{"formula": "polar orthorhombic (Pca21) ZrO2 with Ga on 12.5% of the cation sites and compensating vacancies on 3.12% of the O sites", "case": "stress-free, one quasi-random Zr28Ga4O62 cell, uniform polarization reversal with oxygen crossing the cation planes, through Pbcm", "xc": "GGA-PBEsol", "remark": "the same calculation in r2SCAN+rVV10 missed its lab check; the polar phase is strongly distorted; includes an atom's hop to another site; real films switch at far lower fields", "intrinsic coercive field from the path's steepest slope (forward) [MV/cm]": 15.6, "intrinsic coercive field from the path's steepest slope (backward) [MV/cm]": 12.9}
{"formula": "an adlayer of Al(CH3) on Al-terminated Al3Ta(110)", "case": "1.4 nm² cell", "xc": "RPBE//rev-vdW-DF2", "remark": "not checked against measurements; lies above a mixture of thinner and denser layers in rev-vdW-DF2", "mean formation energy per adsorbate (2.9 per nm², against Al(s), CH4(g) and H2(g)) [eV]": 0.58, "mean formation energy per adsorbate (4.3 per nm², against Al(s), CH4(g) and H2(g)) [eV]": 0.51}
{"formula": "the gas-phase reaction AlHMe2 + H2O → AlMe2(OH) + H2", "xc": "ωB97M(2)//PBE0-D3(BJ)", "remark": "not checked against measurements; the reactants first form a complex; the barrier from the reactants' complex may be much higher", "activation enthalpy at 298 K (one step, from separated reactants) [kJ/mol]": -21.3}
{"formula": "CaF₂", "sg": "Fm3̄m", "case": "point defect Bᵢ", "xc": "G₀W₀@r²SCAN + r²SCAN relaxation energies", "remark": "a lower state may be missing; the host's gap may be too narrow; not converged with the cell's size; not checked against measurements", "transition level above valence band (+1/0) [eV]": 8.00}
{"formula": "ZB InP", "case": "point defect Sb_{In}, charge +2, atom: P with 1 Sb at 2.52 Å and 3 In at 2.63 Å, 2.5 Å from the defect", "xc": "r²SCAN ΔSCF", "remark": "such values missed their lab check, which had only other elements; one k-point can split like atoms by about 0.3 eV", "core-level P 2p binding-energy shift (relative to the perfect crystal) [eV]": 1.15, "initial-state part of the P 2p shift (relative to the perfect crystal) [eV]": 1.24, "final-state (screening) part of the P 2p shift (relative to the perfect crystal) [eV]": -0.09}
{"formula": "Pca2₁ Hf₀.₅Zr₀.₅O₂ with 3.12% Ba on cation sites, compensated by vacancies on 1.56% of O sites", "case": "coherently strained (001) film, +3% biaxial, disorder represented by one Zr₁₆Hf₁₅BaO₆₃ quasirandom cell, single ferroelectric domain, 1-axis long, 3-axis parallel to the fluorite-referenced polarization", "xc": "DFT-LDA", "remark": "not checked against measurements", "piezoelectric constant d33,f of a clamped film (along its normal) [pm/V]": -7.88}
{"formula": "gas-phase dissociative electron attachment e⁻ + ZnCl(OtBu) → ZnCl⁻ + OtBu", "xc": "ωB97M-V//ωB97X-D3(BJ)", "remark": "not checked against measurements", "thermochemical threshold energy at 0 K [eV]": 1.46}
{"formula": "dipolar dissociation (DD) channel e⁻ + CHCl → Cl⁻ + [CH]⁺ + e⁻ (gas phase)", "xc": "CCSD(T)//ωB97X-D3(BJ)", "remark": "not checked against measurements; a ground state's spin is unsure; spin-contaminated", "thermochemical threshold energy at 0 K [eV]": 11.01}
{"formula": "antipolar o-phase of ZrO₂ with space group P 2_1/b 2_1/c 2_1/a (Pbca)", "case": "in-plane lattice fixed to the polar phase's (001) plane at +1% biaxial strain, most stable orientation of this phase", "xc": "r²SCAN+rVV10", "remark": "not checked against measurements", "shortest edge of the pseudocubic cell [Å]": 4.994, "middle edge of the pseudocubic cell [Å]": 5.111, "longest edge of the pseudocubic cell [Å]": 5.323}
{"formula": "bare Ru(0001)", "case": "Br atom (bonded to 3 Ru of the surface; one of 3 alike) of reacted SiBr4 (split into BrSi (on Ru) and 3 × Br (on Ru)), coverage 0.99 per nm²", "xc": "r²SCAN+rVV10", "remark": "other products may be lower", "shortest bond length Br-Ru (to the surface) [Å]": 2.58, "longest bond length Br-Ru (to the surface) [Å]": 2.60, "height above the adsorbate-free surface's top heavy atom [Å]": 2.1}
{"formula": "hydroxylated monoclinic HfO₂ (1̄11) facet with 2.3 terminal OH and 2.3 μ-OH groups per nm²", "case": "surface Hf atom (bonded to 6 O, and to C of the adsorbate; 1.6 Å below the adsorbate-free surface's top heavy atom) beside intact adsorbed AlEt3, adsorbed at an areal density of 0.76/nm²", "xc": "r²SCAN+rVV10", "remark": "a bond of the surface opens", "shortest bond length Hf-O [Å]": 2.06, "longest bond length Hf-O [Å]": 2.24, "bond length Hf-C (to the adsorbate) [Å]": 2.60}
{"formula": "CH₂C(CH₂)NC* → CH₂CCH₂* + CN* on Ni-terminated δ-Ni₂Si(100) (lattice parameters b < a < c)", "xc": "harmonic transition-state theory on r²SCAN+rVV10//rev-vdW-DF2", "remark": "the same calculation in rev-vdW-DF2 missed its lab check on barriers", "log10 of the forward rate constant in s⁻¹ (200 °C)": -1.0, "log10 of the forward rate constant in s⁻¹ (300 °C)": 1.6, "log10 of the forward rate constant in s⁻¹ (400 °C)": 3.5, "log10 of the backward rate constant in s⁻¹ (300 °C, per site at unit coverages)": 0.3}
{"formula": "amorphous gallium zinc oxide with an atomic Ga:Zn ratio of 1:1", "case": "Ga atom (bonded to 5 O; 2.99 Å from the defect) at interstitial H (charge -1; as H on metal; nearest metals Zn at 1.6 Å, Ga at 2.2 Å, Ga at 2.4 Å, Ga at 2.9 Å and Ga at 3.0 Å)", "xc": "LAK on r²SCAN geometries", "remark": "such values missed their lab check; a learned potential made the glass; usually not the lowest form at this charge; the sign means little, as η is near 1", "quadrupole coupling C_Q of ⁷¹Ga [MHz]": -18.2}
{"formula": "amorphous In-Ga-Zn oxide (In:Ga:Zn = 1:3:2)", "case": "In atom (with a share of the trapped electrons; neighbours O at 2.08, 2.16, 2.24 and 2.35 Å; nearest metal Ga at 2.70 Å; 2.13 Å from the defect) at an O vacancy holding one H (charge -1; as H on metal; the missing O was bonded to 3 Ga; nearest metals Ga at 1.4 Å, In at 2.1 Å, Zn at 2.4 Å, Ga at 3.3 Å and Ga at 3.4 Å)", "xc": "r2SCAN meta-GGA", "remark": "not checked against measurements; a learned potential made the glass; metals trap two of the electrons, and in HSE06 such forms are almost never as stable as charge +1; without the cell's charged background, about 0.2 eV higher per unit of positive charge; with the core hole its sign may differ", "initial-state In 1s binding-energy shift (relative to its element's mean in the defect-free film) [eV]": 0.20, "initial-state In 1s binding-energy shift (relative to the same atom without the defect) [eV]": 0.02}
{"formula": "interstitial H near the a-HfO₂/a-In₃GaZn₂O₈ interface", "case": "host a-HfO₂, depth from interface 1: 0.6 Å, bonded neighbors: 1 O at q = +1, 2 Hf and 1 Zn at q = -1", "xc": "HSE06 hybrid DFT", "remark": "one site in one model", "net spin moment (charge state -1) [μB]": 0.00, "length of the H atom's shortest bond, to Zn (charge state -1) [Å]": 1.878, "intrinsic atomic orbital (IAO) charge of the H atom (charge state -1) [e]": -0.37}
{"formula": "gas-phase reaction NbI2 → NbI + I", "xc": "a collision-limit estimate on CCSD(T)//PBE0-D3(BJ)", "remark": "not checked against measurements", "log10 of an upper bound on the high-pressure rate constant in s⁻¹ (200 °C)": -23.7, "log10 of an upper bound on the high-pressure rate constant in s⁻¹ (300 °C)": -16.8, "log10 of an upper bound on the high-pressure rate constant in s⁻¹ (400 °C)": -11.9}
{"formula": "the gas-phase reaction Ca(MeCp)2 → Ca(MeCp) + MeCp", "xc": "a collision-limit estimate on CCSD(T)//PBE0-D3(BJ)", "remark": "not checked against measurements", "log10 of an upper bound on the high-pressure rate constant in s⁻¹ (200 °C)": -22.3, "log10 of an upper bound on the high-pressure rate constant in s⁻¹ (300 °C)": -14.9, "log10 of an upper bound on the high-pressure rate constant in s⁻¹ (400 °C)": -9.7}
{"formula": "amorphous TiO2", "case": "one H2O molecule, at one cell's bottleneck, in a ring of 5 Ti and 5 O atoms, centred 1.4 Å from the nearest atom of the undisturbed glass, closest contact H to O 1.41 Å, at the transition state", "xc": "r²SCAN+rVV10", "remark": "a learned potential made the glass; bonds of the glass change; for the intact gas, which may also react with the glass", "harmonic wavenumber of the guest with the glass held still (highest mode) [cm-1]": 3560, "harmonic wavenumber of the guest with the glass held still (2nd highest mode) [cm-1]": 2410, "harmonic wavenumber of the guest with the glass held still (3rd highest mode) [cm-1]": 1580, "harmonic wavenumber of the guest with the glass held still (4th highest mode) [cm-1]": 1050, "harmonic wavenumber of the guest with the glass held still (5th highest mode) [cm-1]": 800, "harmonic wavenumber of the guest with the glass held still (6th highest mode) [cm-1]": 600}
{"formula": "non-crystalline InGaZnO₄", "case": "24 Ga atoms, no defects, quench #3", "xc": "LAK on r²SCAN geometries", "remark": "such values missed their lab check; a learned potential made the glass", "mean size of the quadrupole coupling C_Q of ⁷¹Ga (over all) [MHz]": 16.4, "mean size of the quadrupole coupling C_Q of ⁷¹Ga (over the 20 bonded to 4 O) [MHz]": 16.5, "mean size of the quadrupole coupling C_Q of ⁷¹Ga (over the 4 bonded to 5 O) [MHz]": 15.8}
{"formula": "bare AlN(10-10)", "case": "C atom (in C2H7Si; bonded to 3 H and Si; one of 2 alike) of reacted SiHMe3 (split into C2H7Si (on Al and N) and CH3 (on Al)), coverage 1.08 per nm²", "xc": "r²SCAN on r²SCAN+rVV10 geometries", "remark": "other products may be lower", "Bader charge of C (ground state) [e]": -0.79, "Bader charge of C (with the core hole, counting its charge) [e]": -1.46, "adsorbate's gain of Bader electrons with the core hole (which overstates the charge transfer)": 0.16}
{"formula": "wurtzite CdS", "sg": "P63mc", "case": "P on S's site", "xc": "DD-RSH-CAM", "remark": "a charge may not be stable; this method missed its lab check on levels", "emission width at 300 K (electron capture at charge 0) [eV]": 0.39}
{"formula": "amorphous indium gallium oxide with an atomic In:Ga ratio of 1:5", "case": "O atom (bonded to 1 In and 2 Ga; 3.37 Å from the defect) at an O vacancy (charge 0; the missing O was bonded to 4 Ga; nearest metals Ga at 1.3 Å, Ga at 1.6 Å, Ga at 2.3 Å, Ga at 2.3 Å and Ga at 3.4 Å)", "xc": "r2SCAN meta-GGA", "remark": "such values missed their lab check; a learned potential made the glass", "quadrupole coupling C_Q of ¹⁷O [MHz]": 7.01, "field-gradient asymmetry η": 0.12}
{"formula": "CH₃CCH adsorbate on the Al/Sc-terminated Al₃Sc(111) facet", "xc": "rev-vdW-DF2", "zero-point energy change on adsorption [eV]": 0.04, "net Bader charge on the adsorbate [e]": -1.58, "work function change on adsorption (one adsorbate per 1.16 nm²) [eV]": -0.21, "highest harmonic wavenumber of the adsorbate [cm-1]": 2979}
{"formula": "GaP", "sg": "P63mc", "case": "I3 (T2) stacking fault on (0001), repeated every 51 Å", "xc": "TASK on r²SCAN geometries", "remark": "not checked against measurements; a shift away from the gap comes only from the repetition", "calculated band gap narrowing [eV]": 0.028, "valence band edge relative to the perfect crystal's [eV]": -0.008, "conduction band edge relative to the perfect crystal's [eV]": -0.036}
{"formula": "O vacancy in the vicinity of the a-InGaZnO₄/a-SiO₂ interface (model no. 2)", "case": "5.4 Å into the amorphous SiO2 from interface 1, total charge 0, reaction: Si-Si + a free H atom → Si• + H-Si, or a bridge of H", "xc": "r2SCAN meta-GGA", "remark": "one path at one site in one model; the start was held apart, and is no minimum; a doubtful saddle; no saddle lies above both ends; not checked against measurements", "forward barrier [eV]": 0.00}
{"formula": "polar orthorhombic (Pca21) ZrO2 with Gd on 6.25% of the cation sites and F on 3.12% of the anion sites", "case": "stress-free, one quasi-random Zr30Gd2O62F2 cell, single domain, axis 1 the long one and 3 along the polarization as counted from fluorite", "xc": "DFT-LDA", "remark": "not checked against measurements", "piezoelectric constant d33 [pm/V]": -3.4, "piezoelectric constant d31 [pm/V]": -0.6, "piezoelectric constant d32 [pm/V]": -2.6, "piezoelectric constant d15 [pm/V]": -1.7, "piezoelectric constant d24 [pm/V]": 9.9, "piezoelectric constant d33,f of a clamped film (along c) [pm/V]": -4.55}
{"formula": "gaseous Zr(OMe)4(CO)", "case": "name: carbonyltetramethoxozirconium", "xc": "binary-encounter-Bethe (BEB) theory on Hartree-Fock orbitals with an ωB97M-V threshold", "remark": "not checked against measurements; Hartree-Fock's electronic state may differ from DFT's", "total electron-impact ionization cross section at 10 eV [Å²]": 0.134, "total electron-impact ionization cross section at 12 eV [Å²]": 0.808, "total electron-impact ionization cross section at 15 eV [Å²]": 2.64, "total electron-impact ionization cross section at 20 eV [Å²]": 6.96, "total electron-impact ionization cross section at 30 eV [Å²]": 14.5, "total electron-impact ionization cross section at 50 eV [Å²]": 21.6}
{"formula": "RhCl₂* → RhCl* + Cl* on RhAl(110)", "xc": "non-spin-polarized r²SCAN+rVV10//rev-vdW-DF2 in VASP", "remark": "the same calculation in rev-vdW-DF2 missed its lab check; these minima needn't be the lowest", "forward barrier from the local minimum just before the transition state [eV]": 0.354, "reverse barrier from the local minimum just after the transition state [eV]": 0.067}
{"formula": "amorphous 3:1:2 indium-gallium-zinc oxide", "case": "In atom (bonded to 5 O at 2.04 to 2.32 Å), no defects, quench #5", "xc": "r2SCAN meta-GGA", "remark": "such values missed their lab check, which had only other elements; a learned potential made the glass; the sign means little, as η is near 1", "quadrupole coupling C_Q of ¹¹⁵In [MHz]": -129, "field-gradient asymmetry η": 0.91}
{"formula": "SiOCH, modeled as methylated amorphous SiO₂ with 2.8 Si-CH₃ and 1.4 OH per nm²", "case": "reaction Ru(tmm)(CO)3 → Ru(tmm)(CO)2* + CO (Ru(tmm)(CO)3 = tricarbonyl(trimethylenemethane)ruthenium) at a full inhibitor layer of HCOOH (bound by HCOOH + OH* → CHO2* + H2O; 1.4 per nm²), less one molecule per cell,, 1.45 nm² supercell, gas pressure 10 Pa", "xc": "transition-state theory on HSE06-D3(BJ)//r²SCAN+rVV10", "remark": "not checked against measurements; an unconfirmed saddle; one patch of a glass that a learned potential made; the slab may have a lower form; with estimated vibrations", "log10 of the net rate per site in s⁻¹, ignoring competing reactions (150 °C)": -15.9, "log10 of the net rate per site in s⁻¹, ignoring competing reactions (250 °C)": -13.0, "log10 of the net rate per site in s⁻¹, ignoring competing reactions (350 °C)": -10.9}
{"formula": "the gas-phase dissociative electron attachment e⁻ + SiMe2(nPr) → SiMe2 + nPr⁻", "xc": "B2GP-PLYP-D3(BJ)//ωB97X-D3(BJ)", "remark": "not checked against measurements", "thermochemical threshold energy at 0 K [eV]": 2.67}
{"formula": "gas-phase dissociation GaCl3(PH3)⁻ (in loosely held pieces) → GaCl2(PH3)⁻ (as loosely held pieces) + Cl", "xc": "ωB97M-V//ωB97X-D3(BJ)", "remark": "not checked against measurements", "dissociation energy at 0 K [eV]": 2.95}